Computed values

r2SCAN predicts that Pd8Sb2P (space group C2/m) has a density of states at the Fermi level of 0.38 per eV per atom. r2SCAN predicts that AuVTi2C (space group P4/mmm) has a stiffness coefficient c11 of 388 GPa, a stiffness coefficient c12 of 83.3 GPa, a stiffness coefficient c13 of 83.2 GPa, a stiffness coefficient c33 of 387 GPa, a stiffness coefficient c44 of 92.2 GPa and a stiffness coefficient c66 of 99.8 GPa. r2SCAN+U predicts that Mn2Pb2O5 (space group Pnma) has an atomic volume of 13.4 Å³/atom. r2SCAN predicts that BaSmCuS3 (space group Cmcm) has a VBM-referenced center of mass of the occupied S 3p partial DOS of -2.69 eV.